Relaxed structures from a DFT study of interstitial H in amorphous In-Ta oxide (In:Ta = 5:1)

They can include metastable forms and reference structures, such as a clean host or a free molecule. Learned potentials proposed many of the starting structures, and made any amorphous part.

A periodic cell (HIn50O100Ta10, charge +1), relaxed in HSE06:
161
Lattice="12.7856 0 0 0 12.7856 0 0 0 12.7856" pbc="T T T"
Ta 4.15 8.84 0.119
O 10.957 8.656 0.181
In 0.32 8.633 0.354
O 12.518 6.482 0.5
O 3.05 10.426 0.466
O 9.099 1.859 0.597
Ta 10.504 6.606 0.649
In 9.236 9.683 0.644
In 10.97 2.935 0.737
O 10.221 4.806 0.728
O 1.632 12.633 0.753
Ta 4.861 5.796 0.902
O 10.108 11.691 1.111
O 12.39 1.43 1.168
O 2.908 2.501 1.154
O 5.53 9.537 1.225
O 6.654 6.468 1.306
In 12.243 12.03 1.313
O 4.008 7.375 1.429
In 4.85 1.838 1.488
O 9.183 7.59 1.747
O 4.595 12.534 1.834
O 6.751 2.969 1.948
O 1.351 4.924 1.899
In 6.392 11.459 1.936
H 12.771 1.828 2.03
Ta 2.756 11.625 2.064
O 0.585 8.171 2.348
O 8.032 10.168 2.334
In 7.011 8.197 2.386
O 4.529 4.808 2.455
O 11.255 6.472 2.625
O 1.221 10.674 2.688
In 8.545 2.276 2.838
O 10.451 3.025 2.815
Ta 0.433 6.289 2.808
In 2.502 3.421 3.001
O 8.005 0.307 3.216
O 3.706 10.233 3.223
In 9.544 11.605 3.208
O 2.428 0.235 3.316
O 0.587 2.523 3.319
O 11.729 11.999 3.312
O 4.396 2.343 3.463
O 2.172 6.811 3.671
In 2.115 8.888 3.706
In 10.012 7.63 3.774
In 5.814 3.903 3.897
O 10.328 9.702 4.047
O 5.76 8.408 4.08
O 5.995 11.476 4.128
O 8.018 7.374 4.3
In 0.51 0.729 4.356
O 7.629 3.204 4.518
In 11.657 3.403 4.463
O 12.784 5.516 4.476
In 12.321 10.393 4.586
In 4 0.608 4.659
Ta 4.878 10.092 4.856
O 11.373 1.269 4.995
O 2.942 4.137 4.955
O 5.55 5.868 5.061
In 3.493 6.159 5.089
O 0.638 8.765 5.197
O 9.021 11.739 5.306
In 7.295 0.205 5.354
O 3.538 8.634 5.425
O 0.834 11.804 5.449
O 5.606 1.38 5.624
Ta 6.71 7.431 5.746
O 10.855 7.537 5.682
O 2.286 1.115 5.84
O 3.82 11.45 5.756
O 10.256 4.186 5.939
In 9.455 9.856 6.095
O 0.05 3.109 6.164
In 0.149 6.929 6.167
O 6.213 9.454 6.173
In 10.548 0.128 6.382
In 8.374 3.393 6.463
O 7.763 5.713 6.535
O 11.303 10.787 6.532
In 2.027 3.15 6.578
O 8.724 1.283 6.702
In 9.768 6.2 6.825
O 2.289 6.5 6.784
O 8.403 8.213 6.777
Ta 1.974 12.271 7.002
In 2.746 8.634 7.345
O 5.778 7.134 7.545
O 1.718 10.445 7.501
O 6.6 12.624 7.503
O 6.666 3.34 7.622
O 11.834 5.858 7.593
In 5.363 1.722 7.692
In 11.605 3.762 7.657
O 3.462 2.599 7.917
In 6.399 10.555 7.986
O 8.529 10.704 8.015
O 0.667 0.233 8.073
In 12.492 10.095 8.125
O 0.542 8.139 8.215
In 6.399 5.249 8.259
O 4.51 9.642 8.323
O 3.433 12.597 8.275
O 1.221 4.158 8.371
O 10.551 0.242 8.469
O 9.511 4.076 8.494
In 8.418 0.109 8.611
In 2.688 5.51 8.774
O 9.672 6.778 8.913
In 8.833 8.677 8.858
O 3.193 7.531 9.145
O 10.828 9.122 9.141
O 12.028 2.436 9.284
O 4.615 5.11 9.443
In 11.781 7.078 9.38
In 2.953 1.392 9.65
In 5.165 7.917 9.626
O 6.996 8.921 9.657
In 3.932 11.043 9.745
Ta 12.016 0.521 9.751
O 5.113 1.936 9.817
O 12.282 11.347 9.791
O 6.061 11.516 9.935
O 7.511 5.817 9.981
Ta 9.37 5.045 10.121
In 0.355 3.931 10.279
O 11.326 5.186 10.316
O 2.091 10.21 10.263
In 1.722 8.168 10.412
O 8.004 0.692 10.53
O 1.37 5.874 10.537
O 0.978 0.712 10.831
O 2.516 2.976 10.93
O 12.55 8.291 10.982
In 5.922 0.474 11.098
In 4.57 3.733 11.067
In 11.24 10.017 11.063
O 3.619 12.651 11.101
O 4.745 9.582 11.215
O 11.02 0.532 11.299
O 8.818 3.747 11.292
In 6.925 10.249 11.379
O 9.284 10.702 11.462
In 1.734 11.607 11.689
O 9.398 6.543 11.796
O 5.138 7.266 11.871
In 7.256 6.717 11.973
In 9.129 0.01 12.197
O 0.153 3.576 12.346
O 6.1 4.757 12.306
O 5.661 2.098 12.384
O 2.26 8.026 12.442
O 3.519 5.02 12.535
O 7.633 8.713 12.519
In 1.481 1.914 12.613
In 1.477 5.413 12.601
O 12.743 10.687 12.574
In 7.48 3.182 12.74
O 7.007 11.992 12.718

A periodic cell (HIn50O100Ta10, charge +1), relaxed in r2SCAN:
161
Lattice="12.7856 0 0 0 12.7856 0 0 0 12.7856" pbc="T T T"
In 7.541 3.288 0.065
O 10.912 8.646 0.115
Ta 4.175 8.863 0.143
O 12.403 6.468 0.353
In 0.273 8.609 0.357
O 2.992 10.369 0.488
O 9.106 1.88 0.642
Ta 10.48 6.532 0.626
O 10.051 4.735 0.691
In 9.234 9.67 0.669
O 1.663 12.588 0.795
O 12.343 1.372 0.913
In 11.09 2.967 0.856
Ta 4.862 5.804 0.977
O 10.053 11.673 1.126
O 2.921 2.52 1.183
O 5.559 9.578 1.206
In 12.161 12.142 1.158
O 6.664 6.474 1.342
In 4.864 1.856 1.508
O 4.024 7.405 1.482
O 9.213 7.59 1.755
O 4.606 12.524 1.834
O 1.335 4.96 1.908
O 6.772 3.016 2.026
In 6.452 11.532 1.996
Ta 2.769 11.614 2.098
O 0.56 8.112 2.363
In 7.04 8.206 2.409
O 8.035 10.169 2.373
O 4.508 4.802 2.517
O 11.27 6.347 2.622
O 1.313 10.604 2.84
In 8.599 2.272 2.873
O 10.46 3.139 2.862
Ta 0.444 6.251 2.912
In 2.554 3.46 3.039
O 7.995 0.279 3.175
O 3.81 10.204 3.212
In 9.597 11.61 3.241
O 11.812 11.984 3.206
O 2.428 0.241 3.326
O 4.425 2.322 3.484
O 0.676 2.689 3.532
O 2.22 6.766 3.707
In 2.2 8.829 3.692
In 10.078 7.621 3.751
In 5.835 3.864 3.982
O 10.418 9.707 3.998
In 0.406 0.747 4.109
O 5.783 8.387 4.092
O 5.994 11.541 4.184
O 8.077 7.381 4.319
In 11.674 3.418 4.533
In 12.435 10.407 4.537
O 7.662 3.118 4.583
O 0.028 5.526 4.606
In 4.051 0.578 4.657
O 11.22 1.251 4.787
Ta 4.897 10.094 4.87
O 3.023 4.136 5.022
O 5.612 5.84 5.067
In 3.553 6.163 5.155
O 0.724 8.777 5.221
O 9.053 11.717 5.319
In 7.324 0.233 5.36
O 3.593 8.596 5.449
O 0.746 11.985 5.464
O 5.622 1.42 5.657
O 10.874 7.62 5.702
Ta 6.744 7.43 5.753
O 3.799 11.42 5.766
O 2.44 1.135 5.906
O 10.284 4.226 5.971
In 9.543 9.805 6.081
In 0.182 6.986 6.24
O 6.262 9.453 6.168
In 10.658 0.141 6.341
O 12.758 2.885 6.275
In 8.408 3.389 6.518
O 11.362 10.783 6.505
In 1.984 3.134 6.567
O 7.78 5.686 6.556
O 8.782 1.271 6.7
In 9.786 6.223 6.821
O 2.306 6.487 6.819
O 8.424 8.192 6.803
Ta 1.968 12.342 6.982
In 2.752 8.658 7.357
O 5.777 7.132 7.536
O 1.739 10.492 7.469
O 6.611 12.605 7.488
O 11.829 5.886 7.62
In 5.294 1.714 7.72
O 6.681 3.292 7.685
In 11.637 3.779 7.736
O 3.436 2.737 7.989
In 6.427 10.536 7.989
O 8.566 10.686 8.026
O 0.708 0.301 8.126
In 12.522 10.099 8.125
O 0.571 8.149 8.208
In 6.38 5.226 8.251
O 4.532 9.655 8.331
O 3.471 12.665 8.288
O 10.599 0.223 8.435
O 1.132 4.161 8.376
In 8.469 0.044 8.507
O 9.505 4.039 8.495
In 2.684 5.468 8.765
O 9.669 6.742 8.936
In 8.834 8.646 8.885
O 3.202 7.528 9.139
O 10.833 9.109 9.127
O 11.993 2.433 9.392
In 11.792 7.056 9.429
O 4.626 5.167 9.494
In 5.168 7.877 9.639
In 2.883 1.426 9.672
O 6.982 8.933 9.657
In 3.955 11.076 9.726
Ta 12.03 0.512 9.777
O 12.32 11.329 9.798
O 5.085 1.949 9.861
O 7.49 5.815 9.98
O 6.159 11.605 9.955
Ta 9.337 5.008 10.12
O 11.288 5.141 10.337
O 2.121 10.213 10.257
O 8.082 0.907 10.449
In 0.375 3.923 10.352
In 1.748 8.165 10.426
H 8.357 1.857 10.463
O 1.355 5.897 10.508
O 0.974 0.705 10.874
O 2.483 3.006 10.971
O 12.566 8.324 10.964
O 8.696 3.571 11.143
In 4.569 3.749 11.103
In 11.208 10.029 11.051
O 3.631 12.652 11.136
In 5.789 0.479 11.19
O 4.76 9.643 11.235
O 10.941 0.422 11.263
In 6.935 10.263 11.39
O 9.226 10.749 11.448
In 1.735 11.592 11.707
O 9.36 6.491 11.773
O 5.124 7.292 11.876
In 7.228 6.722 11.975
In 9.116 0.028 12.299
O 6.114 4.793 12.349
O 5.709 2.149 12.425
O 0.19 3.698 12.425
O 2.227 7.924 12.479
O 7.636 8.711 12.53
O 3.544 5.037 12.576
In 1.512 5.529 12.611
O 12.729 10.671 12.57
In 1.395 1.934 12.736
O 7.018 12.083 12.708

A periodic cell (HIn50O100Ta10, charge +1), relaxed in HSE06:
161
Lattice="12.7856 0 0 0 12.7856 0 0 0 12.7856" pbc="T T T"
In 7.492 3.237 0.033
O 10.93 8.626 0.133
Ta 4.179 8.867 0.122
O 12.475 6.489 0.43
In 0.295 8.62 0.359
O 3.069 10.425 0.487
O 9.078 1.868 0.637
O 10.215 4.735 0.713
Ta 10.518 6.541 0.654
In 9.241 9.647 0.659
O 12.327 1.34 0.843
O 1.676 12.596 0.789
In 11.06 2.899 0.896
Ta 4.863 5.811 0.94
O 10.072 11.657 1.131
O 2.899 2.521 1.196
O 5.577 9.561 1.202
In 12.185 12.123 1.206
O 6.659 6.492 1.321
O 4.035 7.409 1.441
In 4.835 1.861 1.526
O 9.21 7.572 1.756
O 1.352 4.965 1.932
O 4.632 12.541 1.853
O 6.749 2.997 2
In 6.43 11.485 1.967
Ta 2.784 11.619 2.094
O 8.04 10.157 2.342
O 0.581 8.15 2.359
In 7.027 8.197 2.427
O 4.531 4.828 2.487
O 11.273 6.406 2.633
O 1.317 10.632 2.8
In 8.545 2.275 2.879
O 10.434 3.059 2.897
Ta 0.455 6.291 2.886
In 2.515 3.452 3.049
O 8.02 0.286 3.208
O 3.799 10.216 3.222
In 9.58 11.59 3.229
O 11.79 11.986 3.237
O 2.454 0.252 3.319
O 4.408 2.363 3.501
O 0.651 2.656 3.518
O 2.226 6.805 3.69
In 2.179 8.866 3.714
In 10.049 7.616 3.768
In 5.817 3.918 3.945
O 10.391 9.696 4.015
O 5.782 8.392 4.108
In 0.466 0.731 4.178
O 6.051 11.471 4.165
O 8.052 7.381 4.323
In 11.676 3.394 4.54
In 12.396 10.4 4.546
O 7.63 3.2 4.553
O 0.028 5.57 4.568
In 4.007 0.631 4.69
O 11.336 1.248 4.901
Ta 4.899 10.104 4.872
O 2.983 4.154 5.02
O 5.572 5.866 5.088
In 3.516 6.171 5.147
O 0.676 8.766 5.196
O 9.056 11.708 5.314
In 7.312 0.183 5.351
O 0.796 11.899 5.434
O 3.569 8.634 5.452
O 5.629 1.375 5.652
O 10.846 7.588 5.708
Ta 6.729 7.435 5.766
O 3.831 11.454 5.751
O 2.343 1.128 5.884
O 10.262 4.209 5.976
In 9.528 9.81 6.08
In 0.161 6.98 6.229
O 6.233 9.444 6.19
In 10.623 0.119 6.349
O 0.001 3.034 6.278
In 8.387 3.387 6.484
O 11.346 10.773 6.513
In 2.001 3.147 6.593
O 7.771 5.711 6.56
O 8.752 1.267 6.668
In 9.777 6.208 6.835
O 2.303 6.522 6.824
O 8.416 8.214 6.798
Ta 1.943 12.313 6.989
In 2.753 8.662 7.361
O 1.716 10.467 7.472
O 6.612 12.606 7.503
O 11.828 5.88 7.622
O 5.787 7.135 7.567
In 5.349 1.726 7.713
O 6.689 3.321 7.667
In 11.602 3.784 7.74
O 3.458 2.628 7.948
In 6.426 10.541 7.996
O 8.559 10.699 8.021
O 0.638 0.251 8.072
In 12.501 10.091 8.129
O 0.542 8.146 8.212
In 6.392 5.241 8.271
O 4.53 9.669 8.338
O 3.402 12.615 8.302
O 10.573 0.246 8.427
O 1.212 4.169 8.405
In 8.464 0.05 8.503
O 9.506 4.05 8.516
In 2.687 5.526 8.79
O 9.665 6.747 8.942
In 8.836 8.652 8.867
O 10.821 9.107 9.149
O 3.205 7.558 9.155
O 12.025 2.435 9.36
In 11.784 7.064 9.42
O 4.614 5.115 9.465
In 5.176 7.924 9.636
O 6.995 8.955 9.636
In 2.926 1.412 9.668
In 3.948 11.068 9.739
Ta 12.022 0.512 9.76
O 5.116 1.934 9.849
O 12.286 11.33 9.788
O 7.505 5.81 9.995
O 6.152 11.6 9.962
Ta 9.347 5.012 10.142
In 0.387 3.927 10.329
O 11.302 5.153 10.328
O 2.117 10.224 10.275
O 8.087 0.895 10.445
In 1.741 8.179 10.436
H 8.374 1.833 10.458
O 1.373 5.907 10.542
O 0.97 0.687 10.844
O 2.518 2.963 10.975
O 12.563 8.316 10.97
In 4.559 3.742 11.094
In 11.223 10.026 11.061
O 3.641 12.65 11.126
In 5.785 0.467 11.192
O 10.913 0.451 11.215
O 8.704 3.588 11.17
O 4.78 9.638 11.223
In 6.954 10.268 11.377
O 9.258 10.746 11.468
In 1.737 11.603 11.713
O 9.368 6.449 11.818
O 5.143 7.296 11.85
In 7.242 6.721 11.982
In 9.135 0.009 12.305
O 6.105 4.778 12.341
O 5.671 2.126 12.428
O 0.228 3.678 12.389
O 2.263 8.034 12.467
O 7.666 8.71 12.476
O 3.534 5.047 12.558
In 1.494 5.449 12.623
O 12.735 10.677 12.582
In 1.4 1.919 12.719
O 7.029 12.069 12.697

A periodic cell (HIn50O100Ta10, charge +1), relaxed in r2SCAN:
161
Lattice="12.7856 0 0 0 12.7856 0 0 0 12.7856" pbc="T T T"
In 1.42 1.851 0.032
O 10.94 8.681 0.123
Ta 4.243 8.848 0.108
O 12.461 6.47 0.23
In 0.271 8.652 0.32
O 3.024 10.354 0.461
Ta 10.547 6.538 0.608
In 9.224 9.675 0.648
O 9.145 1.822 0.686
O 1.665 12.56 0.741
O 10.267 4.749 0.772
In 10.99 2.837 1.089
Ta 4.924 5.707 1.086
O 10.022 11.695 1.083
In 12.111 12.147 1.088
O 2.929 2.502 1.223
O 5.584 9.538 1.208
O 12.479 1.383 1.426
O 6.676 6.487 1.37
O 4.009 7.332 1.386
In 4.917 1.895 1.545
O 1.278 4.894 1.762
O 9.236 7.604 1.751
O 6.775 2.95 1.881
O 4.591 12.536 1.909
In 6.469 11.568 1.999
Ta 2.764 11.571 2.062
O 0.779 8.008 2.219
In 7.08 8.205 2.43
O 8.037 10.176 2.375
O 4.396 4.797 2.586
O 11.369 6.497 2.592
O 1.307 10.567 2.794
In 8.453 2.316 2.9
Ta 0.491 6.192 2.868
O 10.324 3.205 3.023
In 2.645 3.498 3.066
O 7.936 0.276 3.151
O 3.812 10.184 3.188
In 9.576 11.652 3.224
O 11.783 11.931 3.153
O 2.346 0.219 3.252
O 4.415 2.279 3.524
In 2.214 8.79 3.647
O 2.244 6.679 3.697
In 10.085 7.684 3.738
O 0.828 2.8 3.813
In 0.33 0.779 3.862
O 5.779 8.376 4.092
O 10.37 9.764 4.055
O 5.954 11.576 4.205
O 8.086 7.391 4.331
In 4.016 0.453 4.541
In 11.672 3.43 4.63
O 0.058 5.474 4.572
In 12.433 10.455 4.559
O 11.227 1.267 4.735
O 7.52 2.845 4.714
Ta 4.914 10.088 4.847
In 5.501 3.519 4.96
O 0.706 8.768 5.128
O 3.308 4.089 5.202
O 5.625 5.868 5.216
In 3.597 6.22 5.162
O 9.061 11.865 5.314
In 7.344 0.408 5.385
O 3.588 8.574 5.414
O 0.72 12.103 5.406
O 10.934 7.585 5.637
O 5.46 1.384 5.692
O 3.752 11.381 5.732
Ta 6.765 7.441 5.768
O 2.53 1.139 5.905
O 10.27 4.272 6.012
In 9.488 9.95 6.093
In 0.194 6.98 6.188
O 6.282 9.473 6.152
In 10.681 0.238 6.362
O 12.671 2.855 6.41
In 8.409 3.442 6.55
O 11.364 10.85 6.502
In 1.916 3.09 6.566
O 7.813 5.71 6.588
O 8.808 1.357 6.812
In 9.802 6.295 6.803
O 2.295 6.516 6.781
O 8.48 8.238 6.782
Ta 1.952 12.376 6.917
O 6.308 3.451 7.202
In 2.766 8.698 7.326
O 1.716 10.512 7.384
O 6.623 12.684 7.475
O 11.821 5.938 7.596
O 5.835 7.194 7.597
In 5.139 1.622 7.751
In 11.592 3.842 7.845
In 6.439 10.599 7.957
O 8.577 10.756 8.003
O 0.727 0.317 8.131
O 3.307 2.721 8.064
In 12.527 10.134 8.101
In 6.363 5.257 8.246
O 0.595 8.182 8.201
O 1.119 4.272 8.345
O 4.529 9.688 8.28
O 3.484 12.703 8.252
O 10.627 0.262 8.469
O 9.421 4.003 8.521
In 8.458 0.139 8.618
In 2.732 5.485 8.702
O 9.654 6.775 8.948
In 8.844 8.7 8.863
O 3.227 7.535 9.095
O 10.847 9.138 9.085
O 12.082 2.451 9.445
In 11.77 7.101 9.387
O 4.626 5.119 9.48
In 5.187 7.956 9.621
O 7.003 9.002 9.62
In 2.832 1.42 9.732
In 3.969 11.12 9.681
Ta 12.071 0.519 9.758
O 5.082 1.992 9.834
O 12.326 11.34 9.79
O 6.104 11.584 9.898
O 7.492 5.751 9.982
Ta 9.358 5.03 10.141
O 11.352 5.14 10.229
O 2.126 10.244 10.172
In 1.733 8.216 10.311
In 0.49 4.008 10.355
O 8.014 0.776 10.534
O 1.463 5.894 10.563
O 1.014 0.684 10.888
O 12.572 8.338 10.932
In 11.211 10.035 11.028
In 5.903 0.506 11.113
O 2.384 3.026 11.071
In 4.567 3.749 11.119
O 3.648 12.674 11.112
O 4.755 9.685 11.216
O 8.856 3.705 11.305
O 11.1 0.479 11.373
In 6.945 10.287 11.367
O 9.252 10.733 11.414
H 11.941 2.445 11.646
In 1.783 11.569 11.675
O 9.397 6.479 11.792
O 5.169 7.333 11.772
In 7.228 6.691 11.991
In 9.114 0.046 12.192
O 12.452 3.095 12.172
O 5.62 2.142 12.374
O 6.146 4.777 12.377
O 2.251 7.993 12.383
O 7.657 8.701 12.475
O 12.745 10.688 12.526
O 3.622 5.006 12.604
In 1.776 5.901 12.649
In 7.526 3.158 12.745
O 6.994 12.035 12.722

A periodic cell (HIn50O100Ta10, charge +1), relaxed in HSE06:
161
Lattice="12.7856 0 0 0 12.7856 0 0 0 12.7856" pbc="T T T"
Ta 4.246 8.825 0.119
O 10.962 8.646 0.179
In 0.294 8.668 0.345
O 12.56 6.479 0.446
O 3.041 10.313 0.495
O 9.087 1.802 0.658
Ta 10.572 6.538 0.671
In 9.243 9.654 0.655
O 1.707 12.567 0.735
O 10.376 4.737 0.811
O 2.885 2.489 1.147
In 10.947 2.776 1.06
Ta 4.993 5.676 1.067
O 10.054 11.664 1.113
O 12.396 1.318 1.154
O 5.58 9.5 1.241
In 12.161 12.074 1.237
O 6.703 6.503 1.364
O 4.046 7.271 1.351
In 4.842 1.819 1.471
O 1.409 4.948 1.781
O 9.23 7.577 1.773
O 4.598 12.498 1.836
O 6.706 2.868 1.86
In 6.429 11.498 1.961
Ta 2.762 11.577 2.057
O 0.69 8.116 2.288
O 8.032 10.17 2.357
In 7.069 8.203 2.466
O 4.57 4.754 2.616
O 11.327 6.491 2.639
O 1.25 10.622 2.735
Ta 0.484 6.259 2.784
In 8.384 2.329 2.922
O 10.31 3.042 3.021
In 2.545 3.45 2.988
O 7.952 0.306 3.233
O 3.758 10.201 3.229
In 9.54 11.629 3.217
O 2.397 0.198 3.285
O 11.735 11.994 3.271
O 4.317 2.241 3.439
O 0.707 2.723 3.59
O 2.23 6.782 3.655
In 2.14 8.872 3.704
In 10.049 7.655 3.774
In 0.451 0.742 4.117
O 5.762 8.4 4.109
O 10.344 9.731 4.062
O 5.986 11.512 4.175
O 8.048 7.419 4.349
In 5.48 3.733 4.413
O 0.081 5.513 4.476
In 3.983 0.535 4.644
O 7.47 3.245 4.586
In 11.678 3.43 4.57
In 12.355 10.426 4.583
Ta 4.897 10.085 4.862
O 11.407 1.296 4.971
O 3.262 4.125 5.045
In 3.527 6.253 5.132
O 5.559 5.925 5.215
O 0.651 8.77 5.178
O 9.034 11.794 5.307
In 7.274 0.255 5.379
O 3.549 8.625 5.443
O 0.805 11.915 5.405
O 5.545 1.48 5.617
O 10.897 7.529 5.66
Ta 6.742 7.44 5.804
O 3.807 11.435 5.756
O 2.358 1.142 5.863
O 10.254 4.235 5.995
In 0.169 6.932 6.149
In 9.464 9.914 6.099
O 6.241 9.458 6.19
O 0.03 3.159 6.296
In 10.58 0.176 6.366
In 8.373 3.439 6.475
O 11.322 10.821 6.524
In 2.024 3.161 6.567
O 7.791 5.752 6.584
O 8.724 1.327 6.692
In 9.792 6.249 6.846
O 2.284 6.537 6.785
O 8.464 8.249 6.804
Ta 1.936 12.337 6.964
In 2.746 8.691 7.356
O 1.701 10.489 7.448
O 6.577 12.67 7.472
O 6.598 3.388 7.559
O 11.844 5.922 7.605
O 5.844 7.176 7.645
In 5.295 1.751 7.709
In 11.604 3.828 7.78
O 0.619 0.266 8.047
O 3.408 2.651 7.975
In 6.421 10.587 7.984
O 8.548 10.77 8.004
In 12.502 10.129 8.115
In 6.429 5.268 8.319
O 0.582 8.186 8.262
O 4.518 9.686 8.317
O 3.381 12.646 8.285
O 10.554 0.303 8.447
O 1.249 4.264 8.374
O 9.519 4.063 8.54
In 8.416 0.157 8.599
In 2.767 5.542 8.746
In 8.849 8.708 8.867
O 9.672 6.792 8.958
O 3.226 7.561 9.13
O 10.84 9.145 9.127
O 12.12 2.47 9.355
In 11.772 7.115 9.385
O 4.643 5.089 9.485
In 5.196 7.974 9.64
O 7.017 9.008 9.63
Ta 12.034 0.542 9.715
In 2.898 1.419 9.703
In 3.951 11.099 9.719
O 5.073 1.953 9.817
O 12.283 11.359 9.783
O 6.08 11.559 9.911
O 7.554 5.784 10.027
Ta 9.413 5.035 10.173
O 2.121 10.232 10.24
In 0.512 4.02 10.317
O 11.39 5.199 10.287
In 1.711 8.217 10.339
O 7.992 0.729 10.527
O 1.491 5.894 10.601
O 0.991 0.68 10.832
O 2.414 3.004 11.015
O 12.561 8.319 10.982
In 5.902 0.489 11.092
In 4.568 3.723 11.106
In 11.235 10.04 11.053
O 3.638 12.664 11.112
O 4.771 9.672 11.249
O 11.01 0.557 11.252
O 8.87 3.714 11.317
In 6.957 10.286 11.37
O 9.289 10.725 11.454
H 11.946 2.505 11.61
In 1.75 11.602 11.672
O 5.2 7.321 11.758
O 9.429 6.465 11.86
In 7.269 6.707 11.996
O 12.479 3.151 12.107
In 9.129 0.026 12.188
O 5.612 2.131 12.338
O 6.188 4.769 12.386
O 2.263 7.981 12.405
O 7.677 8.712 12.468
O 3.674 4.961 12.618
O 12.741 10.699 12.56
In 1.368 1.834 12.749
In 7.509 3.118 12.726
In 1.845 5.89 12.656
O 7 12.01 12.719

A periodic cell (HIn50O100Ta10, charge -1), relaxed in r2SCAN:
161
Lattice="12.7856 0 0 0 12.7856 0 0 0 12.7856" pbc="T T T"
In 7.495 3.14 0.035
Ta 3.933 8.709 0.093
O 7.027 12.066 0.09
O 7.603 8.732 0.218
O 11.002 8.647 0.271
In 0.409 8.74 0.365
O 5.294 9.923 0.523
O 1.73 12.588 0.524
O 12.524 6.494 0.552
O 2.533 9.999 0.634
O 9.134 1.854 0.711
Ta 10.548 6.578 0.726
In 9.344 9.726 0.829
O 12.325 1.283 0.897
In 11.089 2.898 0.901
O 10.248 4.767 0.863
Ta 4.931 5.782 1.044
O 2.982 2.484 1.061
In 4.849 1.58 1.308
O 10.128 11.706 1.318
O 6.731 6.408 1.432
In 12.178 12.099 1.386
O 4.069 7.435 1.568
O 4.391 12.309 1.62
O 1.368 4.903 1.885
O 9.266 7.564 1.911
O 6.73 2.707 1.979
In 6.213 11.24 1.976
Ta 2.561 11.592 1.984
O 0.849 8.159 2.31
In 7.218 8.137 2.443
O 4.665 4.683 2.521
O 8.048 10.256 2.452
O 0.671 10.945 2.593
O 11.343 6.566 2.662
Ta 0.534 6.31 2.793
In 8.608 2.334 2.904
In 2.601 3.384 2.888
O 10.575 2.951 2.989
O 2.299 0.212 3.187
O 4.381 1.993 3.239
O 5.686 9.291 3.292
O 3.324 10.368 3.338
O 0.676 2.648 3.351
In 9.482 11.561 3.403
O 8.187 0.418 3.5
O 2.273 6.592 3.801
In 2.251 8.667 3.803
In 10.086 7.612 3.918
In 5.679 3.414 4.011
O 11.433 12.375 3.995
O 10.464 9.685 4.11
O 5.781 11.832 4.097
In 0.534 0.857 4.365
In 11.925 3.621 4.448
O 7.997 7.678 4.431
In 4.054 0.451 4.533
O 7.67 3.361 4.538
O 12.694 5.676 4.47
In 12.448 10.491 4.599
O 3.509 3.885 4.747
Ta 4.922 10.101 4.806
O 5.543 6.46 5.124
O 0.651 8.735 5.155
In 7.272 0.229 5.392
In 3.572 5.875 5.364
O 3.672 8.718 5.412
O 8.931 11.569 5.538
O 0.928 11.917 5.521
O 2.299 1.181 5.592
O 5.606 1.586 5.56
O 11.866 1.718 5.826
O 10.796 7.514 5.906
O 3.891 11.56 5.854
O 0.716 3.813 6.013
O 10.443 4.13 5.997
O 6.23 9.455 6.026
Ta 6.953 7.242 6.077
In 10.631 0.104 6.153
In 0.143 6.92 6.252
In 9.656 9.717 6.254
In 8.485 3.373 6.492
O 7.952 5.668 6.458
In 2.551 3.065 6.563
O 11.424 10.774 6.604
O 8.764 1.254 6.651
O 2.186 6.594 6.748
Ta 2.185 12.376 6.95
In 9.962 5.978 7.107
O 8.415 8.306 7.071
O 4.041 4.548 7.236
In 2.756 8.629 7.31
In 12.034 3.418 7.361
O 1.793 10.471 7.401
O 6.551 12.63 7.525
O 3.371 1.314 7.692
In 5.437 1.702 7.685
O 6.786 3.264 7.7
O 12.025 5.659 7.763
O 6.005 7.031 7.834
In 6.327 10.557 7.95
O 0.981 0.257 8.221
O 0.488 8.145 8.236
In 12.641 10.161 8.239
H 3.544 11.938 8.233
O 10.593 0.174 8.32
O 4.617 9.478 8.321
O 8.368 10.682 8.331
In 6.067 4.998 8.435
O 9.374 4.171 8.474
In 8.491 0.051 8.58
O 1.634 3.503 8.633
In 2.72 5.369 8.709
O 3.166 7.432 9.037
O 9.716 6.791 9.07
In 8.77 8.673 9.133
O 11.89 2.474 9.194
O 10.801 9.191 9.185
In 11.824 7.02 9.493
In 2.637 1.525 9.649
Ta 11.856 0.569 9.74
O 4.954 2.057 9.73
In 3.767 10.852 9.713
In 5.131 7.697 9.764
O 4.575 5.268 9.866
O 12.246 11.435 9.876
O 7.462 5.697 10.072
O 1.787 10.193 10.09
O 5.882 11.281 10.13
Ta 9.295 4.973 10.175
In 0.219 3.908 10.288
O 7.044 8.572 10.284
O 1.265 5.798 10.36
In 1.76 8.108 10.366
O 7.888 0.597 10.473
O 11.251 5.162 10.464
O 0.759 0.895 10.829
O 3.395 12.629 10.838
In 5.792 0.46 10.883
O 12.574 8.3 11.027
O 4.045 9.159 11.005
O 2.535 2.944 11.149
In 11.181 9.988 11.107
O 10.738 0.581 11.162
O 8.83 3.608 11.325
In 4.5 3.71 11.306
In 1.412 11.697 11.437
O 9.222 10.673 11.627
In 6.872 10.22 11.694
O 9.363 6.545 11.911
In 7.272 6.826 12.013
O 5.179 7.229 12.044
In 8.999 0.032 12.296
O 5.694 2.013 12.272
O 0.139 3.664 12.378
O 2.147 7.634 12.396
O 6.099 4.695 12.478
In 1.486 5.477 12.54
O 12.605 10.751 12.538
In 1.361 1.92 12.737
O 3.52 5.07 12.708
